## polar Pca2₁ orthorhombic HfO2, monodomain (111) film at a biaxial strain of 0%, Voigt axes set with 1 on the long axis and 3 on the polarization vector counted from the fluorite structure
r²SCAN results
remark: not checked against measurements
elastic stiffness coefficient c11 (Voigt notation): 392 GPa
elastic stiffness coefficient c22 (Voigt notation): 419 GPa
elastic stiffness coefficient c33 (Voigt notation): 411 GPa
elastic stiffness coefficient c23 (Voigt notation): 134 GPa
elastic stiffness coefficient c13 (Voigt notation): 112 GPa
elastic stiffness coefficient c12 (Voigt notation): 149 GPa

## amorphous InGaO_x (In/Ga = 2/1), O vacancy (charge +1)
r²SCAN results
remark: not checked against measurements; a learned potential made the glass; such forms are almost never the stable ones; most sites may ionize in a larger cell; some sites aren't minima in HSE06
standard deviation of the full EPR spectrum due to In, Ga and H hyperfine coupling, averaged over 15 sites: 202.6 mT
lowest root-mean-square width of the overall ESR hyperfine envelope from In, Ga and H nuclei among 15 sites: 66.2 mT
largest overall EPR linewidth (standard deviation) from In, Ga and H hyperfine interactions across 15 sites: 429.1 mT
1σ variation in the total rms hyperfine broadening of the ESR spectrum by In, Ga and H nuclei over 15 sites: 108.6 mT

## uncovered TiN(100) compared with amorphous SiO2 having an OH density of 4.1 nm⁻², initial uptake of tricarbonyl(1,3-cyclohexadiene)ruthenium after the inhibitor bis(dimethylamino)dimethylsilane (100 Pa; a full layer wherever it stays), precursor pressure of 10 Pa
transition-state theory on optB88-vdW//r²SCAN+rVV10 (no better than guessing on published processes) results
remark: r2SCAN+rVV10 missed its lab check on sticking probabilities; first steps on ideal surfaces, not a film's selectivity; one patch of a glass that a learned potential made; the slab has a lower form; this approach missed its lab check on selectivity; uptake on SiO2 may be too high; uptake on TiN(100) is rough
decades of uptake selectivity, TiN(100) over SiO2, at 150 °C: -5.7
decades of uptake selectivity, TiN(100) over SiO2, at 250 °C: -5.1

## carbon (C) (Fd-3m, No. 227), Ag on a lattice site (Ag(C))
HSE06 results
Ag–C nearest-neighbour bond length for charge +2: 1.89 Å
displacement of Ag from the lattice site in charge state +2: 0.07 Å
Ag–C nearest-neighbour bond length for charge +1: 1.88 Å
displacement of Ag from the lattice site in charge state +1: 0.06 Å
Ag–C nearest-neighbour bond length for charge 0: 1.89 Å
displacement of Ag from the lattice site in charge state 0: 0.00 Å